Ti₅Si₃ film grown by thermal ALD from successive TiF₄, SiH₄ and H₂ exposures, in that order, on Si/Ti-terminated Ti₅Si₃(0001), doses: 10 Pa for 2 s then 100 Pa for 10 s then 100 Pa for 10 s, with 5 s purges; a mean-field microkinetic model on RPBE//rev-vdW-DF2 (worse than guessing on published processes) (remark: this model missed its lab check; some by-products' volatility is assumed; self-limited growth, off the film's composition; the amount may depend on the film's assumed reach); net number of Si atoms deposited per unit area per cycle at 400 °C 13 atoms/nm²; net number of Ti atoms deposited per unit area per cycle at 400 °C 6.3 atoms/nm²
thermal ALD of TiSi on Si-terminated TiSi(210) (axes b < c < a) from Ti(N(CH3)2)3Cp, then SiH4, then H2, doses: 10 Pa for 2 s then 100 Pa for 10 s then 100 Pa for 10 s, with 5 s purges; a mean-field microkinetic model on optB88-vdW//rev-vdW-DF2 (worse than guessing on published processes) (remark: this model missed its lab check; the model has no sink for the precursor's carbon, so any that stays limits growth; no growth of TiSi, with solid Si3N4 favoured; that may be false, as this functional puts deposition too far uphill); net number of Si atoms deposited per unit area per cycle at 400 °C 0.13 atoms/nm²; net number of Ti atoms deposited per unit area per cycle at 400 °C 0.063 atoms/nm²
thermal ALD of CoSi2 on Si-terminated CoSi2(111) from CoCp(CO)2, then SiH3Cl, doses: 10 Pa for 2 s then 100 Pa for 10 s, with 5 s purges; a mean-field microkinetic model on optB88-vdW//rev-vdW-DF2 (worse than guessing on published processes) (remark: this model missed its lab check; growth from the precursor alone may be false; the model has no sink for the precursor's carbon, so any that stays limits growth; some by-products' volatility is assumed; no growth of CoSi2, with solid C favoured; that may be false, as this functional puts deposition too far uphill; not yet steady; a gap in growth may be false, as a full layer can jam in the model); net number of Si atoms deposited per unit area per cycle at 200 °C 0.0082 atoms/nm²
thermal ALD of TiSi2 on Si/Ti-terminated C54-TiSi2(131) (axes a < b < c) from TiCpCl3, then SiHCl3, then H2, doses: 10 Pa for 2 s then 100 Pa for 10 s then 100 Pa for 10 s, with 5 s purges; a mean-field microkinetic model on RPBE//rev-vdW-DF2 (worse than guessing on published processes) (remark: this model missed its lab check; the model has no sink for the precursor's carbon, so any that stays limits growth; some by-products' volatility is assumed; no growth of TiSi2; that may be false, as this functional puts deposition too far uphill); net number of Si atoms deposited per unit area per cycle at 100 °C 0.012 atoms/nm²; net number of Ti atoms deposited per unit area per cycle at 100 °C 0.00 atoms/nm²; net number of Si atoms deposited per unit area per cycle at 200 °C 0.00 atoms/nm²; net number of Ti atoms deposited per unit area per cycle at 200 °C 0.00 atoms/nm²